Calculated properties

Crystal	Symmetry	Functional	Remark	Formation energy referenced to the Cm phases of SnTaNbO6 and SnTaNbS6 [meV/atom]
SnTaNbS5O	Cm	r2SCAN	doubtful: the cell and its end members may not have kept one structure	9.880